HfCdO3 (space group No. 148) | r2SCAN+D3(BJ)-ATM | average electronic part of the relative permittivity 4.292 | static refractive index n(0) averaged over directions 2.072 | refractive index difference ne − no -0.082
ZrIn3 (space group I4/mmm), +1.2% biaxial strain in the (001) plane | PBEsol | volume per atom 22.1 Å^3/atom
Pd3Mg2Sb (space group No. 164), (0001) plane strained biaxially by -1.2% | PET-MAD-S 1.6 (machine-learned potential) | ΔE vs. the undeformed cell 2.833 meV per atom | half-trace of the in-plane stress tensor (compression negative) -2.303 GPa
Ga2ZnAuSr (space group No. 119) | PET-OMAD-S (machine-learned potential) | K0 64 GPa
GaGe3C3N (space group No. 6), at the lattice parameters of GaSi3C3N | HSE06 | computed lowest direct bandgap 3.985 eV
Rh2AlSc (space group No. 225) | rev-vdW-DF2 | ΔHf -1.09 eV/atom
Si7C (space group No. 38), shear strain of +1.12% between the [100] and [001] directions | MACE-MPA-0 (machine-learned potential) (remark: without LO-TO splitting) | highest phonon wavenumber at q = 0 (without LO–TO splitting) 507 1/cm
Mo3TiN4 (space group No. 187) | PBEsol (remark: without LO-TO splitting) | highest phonon wavenumber at q = 0 (without LO–TO splitting) 635 1/cm